Simulation summary

formula; space group; system; functional; surface energy [J/m²]
(001)-oriented tetragonal lanthanum carbide surface; No. 139; film thickness 13.1 Å; r²SCAN; 0.89